Computed values

| crystal | space group | experiment | theory | cohesive energy [eV/atom] |
|---|---|---|---|---|
| F1 Li6 O5 P1 | #216 | - | AFQMC | 4.613 |
| Ca1 F1 O1 | #12 | - | AFQMC | 4.987 |
| As1 Cs1 S2 | #8 | - | AFQMC | 3.003 |
| zinc-blende GaAs | F-43m | cohesive energy 155 kcal/mol (zincblende) | AFQMC | 3.392 |
| Bi1 In1 Se3 | #160 | - | AFQMC | 3.138 |
| H1 In1 Sn1 Sr1 | #156 | - | AFQMC | 2.958 |
| S1 Se1 Si1 | #10 | - | AFQMC | 3.992 |
| GeO2 | P-3m1 | GeO2 (phase not stated): cohesive energy 340.9 kcal/mol (atomization energy per formula unit) | AFQMC | 4.869 |
| As2 Ba3 | #164 | - | AFQMC | 3.501 |
| Ba2 S5 Se1 | #5 | - | AFQMC | 3.931 |
| I1 P1 S1 | #12 | - | AFQMC | 2.677 |
| wurtzite-derived Mg2PN3 | - | - | AFQMC | 4.657 |